DFT results

formula, system, method, bond length averaged over the stretching bonds [Å]
α-cristobalite SiO2(101) with 4.9 single silanols per nm², "band of the O-H stretch of weakly hydrogen-bonded OH bonded to Si (the higher in wavenumber of 2 such; 2 modes per cell) at the reacting site before the step O-SiMe3* + ZrCl4 → O-ZrCl3* + SiMe3Cl (earlier: SiMe3(NMe2) binds at O-H and loses NMe2 as HNMe2), 1.6 nm² cell", rev-vdW-DF2, 0.977